Computed values

[r2SCAN meta-GGA] BaMg4Au4 (P42/nmc): electric field gradient Vzz at Au = -18.4 ×10²¹ V/m², Au-site field-gradient asymmetry parameter = 0.67, Au NQCC (absolute value) = 244 MHz, highest NQR transition frequency for Au = 131 MHz
[r2SCAN meta-GGA] PtAu2Zn8 (C2/m): electric field gradient Vzz at Pt = -13.7 ×10²¹ V/m², Pt-site field-gradient asymmetry parameter = 0.37, electric field gradient Vzz at Au = 9.89 ×10²¹ V/m², Au-site field-gradient asymmetry parameter = 0.50, Au NQCC (absolute value) = 131 MHz, highest NQR transition frequency for Au = 68.1 MHz
[r2SCAN+rVV10] Rb2HgTcCl6 (C2/m): electric field gradient Vzz at Hg = 7.64 ×10²¹ V/m², Hg-site field-gradient asymmetry parameter = 0.81
[r2SCAN meta-GGA] IrGe2 (Pnnm): electric field gradient Vzz at Ir = -14.1 ×10²¹ V/m², Ir-site field-gradient asymmetry parameter = 0.72, Ir NQCC (absolute value) = 279 MHz, highest NQR transition frequency for Ir = 151 MHz
[r2SCAN meta-GGA] Er5Ir4Si10 (P4/mbm): electric field gradient Vzz at Ir = -8.27 ×10²¹ V/m², Ir-site field-gradient asymmetry parameter = 0.53, Ir NQCC (absolute value) = 163 MHz, highest NQR transition frequency for Ir = 85.3 MHz
[r2SCAN+rVV10] LaYSb (P4/nmm): electric field gradient Vzz at Sb = 2.23 ×10²¹ V/m², Sb NQCC (absolute value) = 29.3 MHz, highest NQR transition frequency for Sb = 8.79 MHz
[r2SCAN meta-GGA] MgPd5Au2 (Pbam): electric field gradient Vzz at Au = -5.50 ×10²¹ V/m², Au-site field-gradient asymmetry parameter = 0.20
[r2SCAN meta-GGA] Rh2Pt2Cu (C2/m): electric field gradient Vzz at Pt = 1.26 ×10²¹ V/m², Pt-site field-gradient asymmetry parameter = 0.43
[r2SCAN meta-GGA] Nb12IrAl3 (Pmmm): electric field gradient Vzz at Ir = 0.74 ×10²¹ V/m², Ir-site field-gradient asymmetry parameter = 0.41, Ir NQCC (absolute value) = 14.6 MHz, highest NQR transition frequency for Ir = 7.51 MHz
[r2SCAN meta-GGA] CaAg4Au4 (I4/mmm): electric field gradient Vzz at Au = 6.93 ×10²¹ V/m², Au-site field-gradient asymmetry parameter = 0.71, Au NQCC (absolute value) = 91.7 MHz, highest NQR transition frequency for Au = 49.5 MHz
[r2SCAN+U+rVV10] FeIrBr6 (P-31c): electric field gradient Vzz at Ir = 0.53 ×10²¹ V/m², Ir-site field-gradient asymmetry parameter = 0.00, Ir NQCC (absolute value) = 10.4 MHz, highest NQR transition frequency for Ir = 5.18 MHz
[r2SCAN meta-GGA] Mo2IrPt (Pmm2): electric field gradient Vzz at Ir = 2.44 ×10²¹ V/m², Ir-site field-gradient asymmetry parameter = 0.81, Ir NQCC (absolute value) = 48.2 MHz, highest NQR transition frequency for Ir = 26.6 MHz, electric field gradient Vzz at Pt = 13.8 ×10²¹ V/m², Pt-site field-gradient asymmetry parameter = 0.19
[r2SCAN meta-GGA] LaCuAu2 (C2/c): electric field gradient Vzz at Au = -19.8 ×10²¹ V/m², Au-site field-gradient asymmetry parameter = 0.31, Au NQCC (absolute value) = 262 MHz, highest NQR transition frequency for Au = 133 MHz
[r2SCAN meta-GGA] monoclinic 6H-perovskite Ba3CaIr2O9: electric field gradient Vzz at Ir = 21.0 ×10²¹ V/m², Ir-site field-gradient asymmetry parameter = 0.03
[r2SCAN+rVV10] HgAlTeI (P3m1): electric field gradient Vzz at Hg = -2.10 ×10²¹ V/m², Hg-site field-gradient asymmetry parameter = 0.00, Hg NQCC (absolute value) = 19.6 MHz, highest NQR transition frequency for Hg = 9.81 MHz
[r2SCAN meta-GGA] Sr6Ag2Au (P21/c): electric field gradient Vzz at Au = 5.01 ×10²¹ V/m², Au-site field-gradient asymmetry parameter = 0.62, Au NQCC (absolute value) = 66.3 MHz, highest NQR transition frequency for Au = 35.2 MHz
[r2SCAN+rVV10] Cs4Au2HI (Cmcm): electric field gradient Vzz at Au = 3.44 ×10²¹ V/m², Au-site field-gradient asymmetry parameter = 0.38, Au NQCC (absolute value) = 45.5 MHz, highest NQR transition frequency for Au = 23.3 MHz, H-site field-gradient asymmetry parameter = 0.00
[r2SCAN+rVV10] HgP2 (P-3m1): electric field gradient Vzz at Hg = 8.80 ×10²¹ V/m², Hg-site field-gradient asymmetry parameter = 0.00, Hg NQCC (absolute value) = 82.3 MHz, highest NQR transition frequency for Hg = 41.2 MHz
[r2SCAN meta-GGA] IrPTe (P213): electric field gradient Vzz at Ir = -6.05 ×10²¹ V/m², Ir-site field-gradient asymmetry parameter = 0.00, Ir NQCC (absolute value) = 119 MHz, highest NQR transition frequency for Ir = 59.7 MHz
[r2SCAN meta-GGA] Sc4Pd2PtAg (R-3m): electric field gradient Vzz at Pt = 3.64 ×10²¹ V/m², Pt-site field-gradient asymmetry parameter = 0.00
[r2SCAN meta-GGA] Mg8Ir2Pd (Immm): electric field gradient Vzz at Ir = -4.92 ×10²¹ V/m², Ir-site field-gradient asymmetry parameter = 0.60, Ir NQCC (absolute value) = 97.1 MHz, highest NQR transition frequency for Ir = 51.4 MHz
[r2SCAN meta-GGA] VCoRuIr (Pmmm): electric field gradient Vzz at Co = 2.50 ×10²¹ V/m²
[r2SCAN meta-GGA] Zr5Pt (Cmmm): electric field gradient Vzz at Pt = 14.9 ×10²¹ V/m², Pt-site field-gradient asymmetry parameter = 0.77
[r2SCAN meta-GGA] VNiPt2 (Pmmn): electric field gradient Vzz at Pt = -5.55 ×10²¹ V/m², Pt-site field-gradient asymmetry parameter = 0.48